Calculated properties

Crystal, Space group, Case, Functional, Remark, Result
rhombohedral potassium iridium sulfide (KIrS2), "R-3m, rhombohedral", "neutral Vac_K defect, 28-atom supercell, referenced to the pure elements", r2SCAN, -, E_f 2.01 eV
tetragonal titanium chromium germanide (Ti4CrGe3), "I4/mcm, tetragonal", -, r2SCAN, -, D(E) averaged from about 0.4 eV below to about 0.4 eV above EF 0.715 states/eV per atom; Voigt–Reuss–Hill shear modulus 86.34 GPa; Young's modulus E in the Hill approximation 219.1 GPa; elastic stiffness coefficient c11 306.9 GPa; elastic stiffness coefficient c12 110.6 GPa; elastic stiffness coefficient c13 70.22 GPa
tetragonal TiHf4CN4, "I4/m, tetragonal", "neutral C_i defect, 30-atom supercell", HSE06, -, D(E) averaged from about 0.4 eV below to about 0.4 eV above EF 0.276 states/eV per atom
monoclinic La8AgGa2 intermetallic, "C2/m, monoclinic", "(100) facet, slab thickness = 18.1 Å", vdW-DF2, -, work function 2.32 eV
tetragonal CuCaBN, "P4/nmm, tetragonal", "neutral Vac_B defect, 32-atom supercell, referenced to the pure elements", PET-OMAD-S (machine-learned potential), -, E_f 2.31 eV
rhombohedral yttrium rhodium silicide (Y2Rh3Si), "R-3m, rhombohedral", "neutral B_i defect, 24-atom supercell", r2SCAN, -, displacement d_max of the most displaced host atom 0.609 Å
Ta2Nb2Mn, I4/mmm, "W substituting for Ta, 1 in 10", r2SCAN, -, D(E) averaged from about 0.4 eV below to about 0.4 eV above EF 0.792 states/eV per atom
trigonal AgZnIn intermetallic, "P3m1, trigonal", -, r2SCAN+SOC, -, D(E) averaged from about 0.4 eV below to about 0.4 eV above EF 0.300 states/eV per atom
tetragonal strontium scandium arsenide (SrScAs), "P4/nmm, tetragonal", "(100) facet, slab thickness = 6.4 Å", PET-OMat-S (machine-learned potential), -, surface energy 0.66 J m⁻²
monoclinic magnesium scandium manganese sulfide (Mg2Sc2MnS6), "C2/m, monoclinic", -, PBEsol, without LO-TO splitting, highest phonon wavenumber at q = 0 (without LO–TO splitting) 329 cm-1
tetragonal Cr2Rh3Zn intermetallic, "P4/mmm, tetragonal", -, PBEsol+DMFT, -, largest lasting magnetic moment of any d shell in the paramagnetic regime 2.820 Bohr magnetons; max. d-shell μ_inst 3.245 Bohr magnetons
ZrTiS4, P2/m, "sheet, 1 layer", BEEF-vdW, doubtful, average electron effective mass 0.53 mₑ
In5Al, Cmmm, "neutral H interstitial, 36-atom cell", HSE06, -, D(E) averaged from about 0.4 eV below to about 0.4 eV above EF 0.387 states/eV per atom
tetragonal Ti5Ru4Rh intermetallic, "P4/mmm, tetragonal", "(110) facet, slab thickness = 4.3 Å", PBEsol, -, D(E) averaged from about 0.2 eV below to about 0.2 eV above EF 0.675 states/eV per atom
Cs3Na3As2, R-3m, "neutral Cs vacancy (13-fold site), 32-atom cell, from the pure elements", PBEsol, -, E_f 1.36 eV
orthorhombic palladium tin sulfide (PdSnS), "Pca21, orthorhombic", "(010) facet, slab thickness = 18.3 Å", HISS, "doubtful: the k-points may have missed a band edge, or a crossing of bands", calculated band gap 0.16 eV